Simulation summary

InAl$_2$As$_2$P (space group No. 156) was studied in r²SCAN (remark: without LO-TO splitting), where its highest zone-center phonon equals 389 cm-1.
Within BLYP, KTlSSe (space group No. 24) (remark: doubtful: it relaxed to a cell whose proportions differ from the given one's by over 8%) is found to have an electron effective mass of 0.40 m_e.